Computed values

rev-vdW-DF2 predicts that the reaction Al(N(CH3)2)2(acac)* → Al(N(CH3)2)2* + acac* on Al/Rh-terminated RhAl(110) (acac: acetylacetonate) (remark: this method missed its lab check; the saddle has no imaginary mode on a rigid slab; the barrier may be too low, as DFT didn't follow the whole path; a much lower path may exist) has an activation energy from the adsorbed reactant of 1.36 eV and a TS energy vs. gas-phase reactant of -0.93 eV.
optB88-vdW//rev-vdW-DF2 predicts that dissociation of adsorbed SiH₂Cl into SiH₂* and Cl* on Si-terminated C54 TiSi₂(111) (remark: the same calculation in rev-vdW-DF2 missed its lab check) has an activation energy from the adsorbed reactant of 0.15 eV.
r²SCAN+rVV10//rev-vdW-DF2 gives cleavage of iodine from surface-bound SiCl₂I, with SiCl₂ and I both staying adsorbed, on tetragonal MoSi₂(112) terminated by silicon (remark: the same calculation in rev-vdW-DF2 missed its lab check) an activation energy from the adsorbed reactant of 0.20 eV.
r²SCAN+rVV10//rev-vdW-DF2 gives the dissociation of adsorbed Mo(NH₂)(OH) into adsorbed MoO(NH₂) and H on Mo/N-terminated β-Mo₂N(001) (remark: the same calculation in rev-vdW-DF2 missed its lab check; the program warned about an electronic state) an activation energy from the adsorbed reactant of 0.83 eV.
r²SCAN+rVV10//rev-vdW-DF2 gives the CH₃N(C)CH* fragmentation step giving CH₃NC* + CH* on an W(110) slab (remark: the same calculation in rev-vdW-DF2 missed its lab check) an activation energy from the adsorbed reactant of 0.54 eV.
optB88-vdW//rev-vdW-DF2 predicts that the elementary step MoO₂Cl* + * → MoO₂* + Cl* on Mo(110) (remark: the same calculation in rev-vdW-DF2 missed its lab check; the saddle is mainly another motion than the bond's breaking) has an activation energy from the adsorbed reactant of 0.21 eV.
r²SCAN+rVV10//rev-vdW-DF2 predicts that the reaction H2* → 2 H* on Ru(0001) precovered with 2.9 tmm per nm² (1.02 nm² cell, tmm: trimethylenemethane) (remark: the same calculation in rev-vdW-DF2 missed its lab check on clean surfaces' barriers; an adsorbed state may be short-lived) has an activation energy from the adsorbed reactant of 0.03 eV.
RPBE//rev-vdW-DF2 predicts that the reaction NH3* → NH2* + H* on Al/Ir-terminated IrAl(110) has an activation energy from the adsorbed reactant of 1.09 eV and a TS energy vs. gas-phase reactant of 0.60 eV.
rev-vdW-DF2 gives the reaction Ni(CH2CHCH)(Cp)* → Ni(Cp)* + CH2CHCH* on Ni-terminated δ-Ni2Si(100) (axes b < a < c) (remark: this method missed its lab check) an activation energy from the adsorbed reactant of 0.38 eV.
RPBE//rev-vdW-DF2 gives CH₃CH₂CH₂* dissociation to CH₃CH₂CH* + H* over Si-terminated HfSi(210) (lattice constants b < c < a) an activation energy from the adsorbed reactant of 0.91 eV.
RPBE//rev-vdW-DF2 predicts that the reaction CH3N* → CH3* + N* on Al-terminated θ-CuAl2(001) has an activation energy from the adsorbed reactant of 1.76 eV.
rev-vdW-DF2 predicts that the reaction Ti(cyclo[CCHCHCHCH])(N(CH3)2)3* → Ti(N(CH3)2)3* + cyclo[CCHCHCHCH]* on Al-terminated Al3Ti(110) (remark: this method missed its lab check; the barrier may be too low, as DFT didn't follow the whole path) has an activation energy from the adsorbed reactant of 0.55 eV.
rev-vdW-DF2 gives the reaction CO* → C* + O* on Si-terminated Mo3Si(110) (remark: this method missed its lab check; a much lower path may exist) an activation energy from the adsorbed reactant of 2.01 eV and a TS energy vs. gas-phase reactant of 0.32 eV.
RPBE//rev-vdW-DF2 gives the reaction Al(acac)(CH3)* → Al(CH3)* + acac* on Al-terminated RuAl(100) (acac: acetylacetonate) an activation energy from the adsorbed reactant of 1.84 eV.
rev-vdW-DF2 gives Al/Sc-terminated Al₃Sc(111): Al(Me-amd)Cl₂* -> AlCl₂* + Me-amd* (Me-amd: N,N'-dimethylacetamidinate) (remark: this method missed its lab check; a pose with a barely broken bond is lower) an activation energy from the adsorbed reactant of 0.34 eV.
rev-vdW-DF2 predicts that cleavage of hydrogen from surface-bound SiH₂OH, with SiHOH and H both staying adsorbed, on tetragonal WSi₂(112) terminated by silicon (remark: this method missed its lab check) has an activation energy from the adsorbed reactant of 0.71 eV.
r²SCAN+rVV10//rev-vdW-DF2 predicts that the conversion of (acac)Al(CH₃CH(CH₂)CH₃)2* to (acac)Al(CH₃CH(CH₂)CH₃)* plus CH₃CH(CH₂)CH₃* on NiAl(110) terminated by both Al and Ni atoms (acac: acetylacetonate) (remark: the same calculation in rev-vdW-DF2 missed its lab check) has an activation energy from the adsorbed reactant of 0.80 eV and a TS energy vs. gas-phase reactant of -0.66 eV.
rev-vdW-DF2 gives the elementary step IrO(CH₂CHCH₂)* + * → Ir(CH₂CHCH₂)* + O* on Ir(211) (remark: this method missed its lab check; the barrier may be too low, as DFT didn't follow the whole path) an activation energy from the adsorbed reactant of 0.43 eV.
RPBE//rev-vdW-DF2 predicts that the reaction Hf(N(CH3)2)N* → Hf(N(CH3)2)* + N* on Hf/N-terminated HfN(100) (remark: the program warned about an electronic state; the saddle has no imaginary mode on a rigid slab; the top lies below the separated reactants or products) has an activation energy from the adsorbed reactant of 2.65 eV.
r²SCAN+rVV10//rev-vdW-DF2 predicts that the surface reaction CH₃CHCH_ads → CH₃CCH_ads + H_ads on CoSi₂(110), Co/Si termination (remark: the same calculation in rev-vdW-DF2 missed its lab check) has an activation energy from the adsorbed reactant of 0.69 eV.
r²SCAN+rVV10//rev-vdW-DF2 predicts that the CoI* → Co* + I* step on the (100) surface of CoSi with mixed Co/Si termination (remark: the same calculation in rev-vdW-DF2 missed its lab check; the energy of spin polarization is rev-vdW-DF2's; the slab's lower magnetic state isn't used) has an activation energy from the adsorbed reactant of 0.96 eV.
r²SCAN+rVV10//rev-vdW-DF2 gives the elementary step COOH* + * → CO₂* + H* on Co(0001) (remark: the same calculation in rev-vdW-DF2 missed its lab check) an activation energy from the adsorbed reactant of 1.16 eV.
optB88-vdW//rev-vdW-DF2 predicts that splitting of chemisorbed SiH₂Br₂ into adsorbed SiHBr₂ and a hydrogen adatom on Si-terminated TaSi₂(10-12) (remark: the same calculation in rev-vdW-DF2 missed its lab check; it probably has a faster way to split) has an activation energy from the adsorbed reactant of 0.03 eV and a TS energy vs. gas-phase reactant of -0.80 eV.
r²SCAN+rVV10//rev-vdW-DF2 gives the reaction Rh(EtCp)(cod)* → Rh(EtCp)* + cod* on Rh(111) (cod: 1,5-cyclooctadiene) (remark: the same calculation in rev-vdW-DF2 missed its lab check; DFT didn't follow the whole path; the slab's lower magnetic state isn't used) an activation energy from the adsorbed reactant of 1.59 eV and a TS energy vs. gas-phase reactant of -0.37 eV.
r²SCAN+rVV10//rev-vdW-DF2 gives the reaction AlH(N(CH3)2)* → Al(N(CH3)2)* + H* on Al-terminated Al3Ta(110) (remark: the same calculation in rev-vdW-DF2 missed its lab check; the top lies below the separated reactants or products) an activation energy from the adsorbed reactant of 0.83 eV.
rev-vdW-DF2 gives C₂H₅* dissociation to CH₃* + CH₂* on NbSi₂(10-12)-Si (remark: this method missed its lab check; the surface itself rearranges) an activation energy from the adsorbed reactant of 1.89 eV.
RPBE//rev-vdW-DF2 predicts that the elementary step *Al(acac)I2 → *AlI₂ + *acac on CoAl(110) (Al/Co-terminated) (acac: acetylacetonate) (remark: an adsorbate has partly split; the program warned about an electronic state; the barrier may be far too high, as the path may not begin at the reactant's lowest pose) has an activation energy from the adsorbed reactant of 2.39 eV.
rev-vdW-DF2 predicts that splitting of chemisorbed CH₃C(CH₃)NCCH₂ into adsorbed CH₃C(CH₂)NCCH₂ and a hydrogen adatom on Si-terminated NiSi₂(111) (remark: this method missed its lab check) has an activation energy from the adsorbed reactant of 0.78 eV.
rev-vdW-DF2 gives the surface reaction CH₃CH(CH₃)NC(CH₂)NC(CH₃)CH₃_ads → CH₃CH(CH₂)NC(CH₂)NC(CH₃)CH₃_ads + H_ads on NiSi(111), Ni/Si termination (remark: this method missed its lab check) an activation energy from the adsorbed reactant of 1.75 eV.
optB88-vdW//rev-vdW-DF2 predicts that dissociation of adsorbed SiF₂ into adsorbed SiF and an adsorbed F atom on Si-terminated IrSi(011) (axes b < a < c) (remark: the same calculation in rev-vdW-DF2 missed its lab check) has an activation energy from the adsorbed reactant of 0.43 eV and a TS energy vs. gas-phase reactant of -2.31 eV.
RPBE//rev-vdW-DF2 gives the elementary step Ta(NH₃)Cl₄* → Ta(HCl)(NH₂)Cl₃* on the N termination of ε-TaN(10-11) (remark: only an estimate, as no saddle converged; further bonds break past the saddle) an activation energy from the adsorbed reactant of 1.74 eV.
optB88-vdW//rev-vdW-DF2 gives the elementary step SiHI* + * → SiH* + I* on Cu(111) (remark: the same calculation in rev-vdW-DF2 missed its lab check) an activation energy from the adsorbed reactant of 0.09 eV.